First-principles data

At the DFT-LDA level, V3Al2 in P4/mbm, No. 127 (at 10 GPa) shows a density of states within about 0.2 eV of the Fermi level of 0.506 states/eV per atom.
According to hybrid DFT (HSE06), Rb2RuI6 in Fm-3m has a largest spin moment on one atom of 1.535 μB.